the NpH2(111) surface (Fm-3m, No. 225) (film thickness 14.8 Å) was studied in rVV10 (remark: not the ground state; doubtful: it includes the strain energy of another functional's geometry), where its surface energy equals 1.14 J/m². The (11-20) surface of KCuSe (P63/mmc) (8.2 Å film) was studied in r2SCAN+rVV10, where its surface energy equals 0.51 J/m². the Zr3CoGe2(100) surface (Pnma, No. 62) (film thickness 16.0 Å) was studied in PBEsol, where its surface energy equals 1.82 J/m². the Cd2ZnS2Te(010) surface (Imm2, No. 44) (film thickness 8.4 Å) was studied in PET-MAD-S 1.6+D3(BJ) (machine-learned potential), where its surface energy equals 0.51 J/m². the PdAg4Zn5(101) surface (P4/mmm, No. 123) (film thickness 9.1 Å) was studied in mBEEF (remark: doubtful: it includes the strain energy of another functional's geometry), where its surface energy equals 1.04 J/m². the NiAgCu2(11-20) surface (R-3m, No. 166) (film thickness 7.9 Å) was studied in PET-OMat-S (machine-learned potential), where its surface energy equals 1.29 J/m². Within r2SCAN+D3(BJ), the (001) surface of Sr2Sn (Pnma) (15.0 Å film) is found to have a surface energy of 0.67 J/m². the CuAl5(101) surface (P4/mmm, No. 123) (film thickness 8.2 Å) was studied in EAM (force field), where its surface energy equals 1.19 J/m². Within PBEsol+D3(BJ), the Ca3STe2(10-10) surface (P63/mmc, No. 194) (film thickness 7.3 Å) (remark: doubtful: the cells may differ in a second way, such as a distortion that only some of them made, so their differences needn't come from the stated change) is found to have a surface energy of 1.20 J/m². the HfNbPd(100) surface (P4/nmm, No. 129) (film thickness 5.1 Å) was studied in PBEsol, where its surface energy equals 2.37 J/m². the Pt4Cu5(001) surface (I4/mmm, No. 139) (film thickness 3.8 Å) was studied in WC (remark: doubtful: it includes the strain energy of another functional's geometry), where its surface energy equals 2.36 J/m². Within HSE06, the In3Ga2AsSb4(010) surface (Cm, No. 8) (film thickness 8.9 Å) (remark: doubtful: it includes the strain energy of another functional's geometry) is found to have a surface energy of 0.45 J/m². Within r2SCAN, the Sc2SbTe(110) surface (P4/mmm, No. 123) (film thickness 8.7 Å) is found to have a surface energy of 0.47 J/m². Within LAK, the MgLa2O4(110) surface (Cmce, No. 64) (film thickness 5.0 Å) (remark: doubtful: it includes the strain energy of another functional's geometry) is found to have a surface energy of 1.24 J/m². Within vdW-DF3-opt2, the Ca5Ag(100) surface (C2/m, No. 12) (film thickness 12.1 Å) is found to have a surface energy of 0.57 J/m². Within r2SCAN, the (0001) surface of Ni2ZnAl2 (P-3m1) (4.9 Å film) is found to have a surface energy of 1.76 J/m².